Simulation summary

- β-Si₃N₄(0001) with surface densities of 6.0 nm⁻² for NH₂ and 6.0 nm⁻² for NH, band of the bend of NH bonded to two Si (the higher in wavenumber of 2 such; 2 modes per cell) at the reacting site before the step N-H* + MoCl5 → N-MoCl4* + HCl, 1.5 nm² cell: DFT (PBEsol) (remark: not checked against measurements; rough, from few k-points) in-plane infrared intensity Ix + Iy per cell 430 km/mol